Simulation summary

Crystal  Space group  Functional  ΔH_mix relative to YAgSeTe (R-3m) and YAgSTe (R-3m) [meV per atom]
Ag4SSe3Te4Y4  Pm  HSE06 hybrid DFT  3.550